Calculated properties

According to optB88-vdW, the (100) surface of HfTaAu (space group P4/nmm) (5.1 Å film) has a density of states within about 0.2 eV of the Fermi level of 1.079 states/eV per atom.
According to HSE, LaRhNP (space group P4/nmm, tetragonal) has a density of states within about 0.2 eV of the Fermi level of 0.243 states/eV per atom.
At the GAM level, a (112̄0) slab of Hf₂ZrC₂N (space group P3̄m1, trigonal) (9.8 Å film) shows a density of states within about 0.2 eV of the Fermi level of 0.320 states/eV per atom.
At the GGA-PBEsol level, a (100) film of Fe4Pd4Ni5 (about 9 Å thick (on the ordered crystal's own axes), with Co for the outermost Fe) shows a density of states within about 0.2 eV of the Fermi level of 1.110 states/eV per atom, a spin polarisation near the Fermi level of -73.12 % and a largest spin moment on one atom of 3.155 μB.
According to HSE, the (11-20) surface of Co2Pd3Ni (space group P3m1) (6.6 Å film) has a density of states within about 0.2 eV of the Fermi level of 0.221 states/eV per atom, a spin polarisation near the Fermi level of 0.20 % and a largest spin moment on one atom of 2.299 μB.
According to GGA-PBEsol, westerveldite (FeAs) (remark: not the ground state) has a density of states within about 0.2 eV of the Fermi level of 0.748 states/eV per atom, a spin polarisation near the Fermi level of -64.16 % and a largest spin moment on one atom of 0.511 μB. Experiment gives FeAs (Pnma) an ordered moment of 0.5 μB (MnP type, for Fe, double helix magnetic order).
According to DFT-LDA, a thin film exposing the (110) face of TiAg₂Al (about 8 Å thick, with Ta for the outermost Ti) has a density of states within about 0.2 eV of the Fermi level of 0.649 states/eV per atom.
According to HISS, a thin film exposing the (110) face of Ta₃Nb₄Rh (about 9 Å thick, with Mo for the outermost Nb) has a density of states within about 0.2 eV of the Fermi level of 0.706 states/eV per atom.
At the HSE level, the (11-20) surface of La2Ni2GeSi (space group P-6m2) (8.1 Å film) shows a density of states within about 0.2 eV of the Fermi level of 0.761 states/eV per atom.
At the HSE level, a thin film exposing the (001) face of IrPt (about 8 Å thick) shows a density of states within about 0.2 eV of the Fermi level of 0.851 states/eV per atom.
At the r²SCAN level, a thin film exposing the (110) face of Zr₂MnRh (about 11 Å thick, with Ti for the outermost Mn) shows a density of states within about 0.2 eV of the Fermi level of 0.719 states/eV per atom, a spin polarisation near the Fermi level of 25.82 % and a largest spin moment on one atom of 1.464 μB.
According to r2SCAN+SOC, the (110) surface of MnP-type PdSi (space group Pnma) (7.3 Å film) has a density of states within about 0.2 eV of the Fermi level of 0.288 states/eV per atom.